Simulation summary

## AuZnI₃ (C2/m, No. 12), same cell size and shape as InZnI₃
hybrid DFT (HSE06) results
remark: doubtful: a control may not isolate what it is meant to, or may not be quite as described
calculated smallest direct gap: 3.361 eV
median energy of the optical transitions: 7.089 eV

## BeAs2 (C2/c), +0.8% biaxial strain in the (001) plane
rMS-RPBEl results
calculated smallest direct gap: 0.600 eV

## Hf2FePtSb2 (I-42d), +1.2% biaxial strain in the (001) plane
hybrid DFT (HSE06) results
calculated smallest direct gap: 1.634 eV
hole mass (harmonic mean over directions): 0.358 m_e
energy relative to the unstrained cell: 5.176 meV/atom
mean in-plane stress, positive in tension: 3.461 GPa

## Zn2Hg2SSe2Te (Amm2)
hybrid DFT (HSE06) results
calculated smallest direct gap: 0.676 eV
median energy of the optical transitions: 5.285 eV